Simulation summary

N9P (R-3, no. 148) | HSE06+D3 | ρ: 1.623 g/cc | mean nearest-neighbour (NN) spacing: 1.218 Å | unit-cell parameter a: 7.582 Å | lattice parameter c: 19.36 Å | mean P-site bond distance (CN = 3): 1.735 Å
Cd2InNaS4 (Cm, no. 8) | DFT (r2SCAN) | ρ: 3.918 g/cc | mean nearest-neighbour (NN) spacing: 2.500 Å | unit-cell parameter a: 15.29 Å | cell length b: 4.144 Å | lattice parameter c: 7.411 Å | β angle of the conventional unit cell: 117.6 degrees
CrHf6Mn8V (I4/mmm, no. 139) | DFT (PBEsol) (remark: doubtful) | ρ: 11.82 g/cc | mean nearest-neighbour (NN) spacing: 2.607 Å | unit-cell parameter a: 4.297 Å | lattice parameter c: 24.56 Å | mean radius of the first coordination shell around the hafnium site: 2.804 Å
NbSSe3V (P3m1, no. 156) | rev-vdW-DF2 | ρ: 5.730 g/cc | mean nearest-neighbour (NN) spacing: 2.504 Å | unit-cell parameter a: 3.368 Å | lattice parameter c: 12.18 Å | mean Nb-site bond distance (CN = 6): 2.539 Å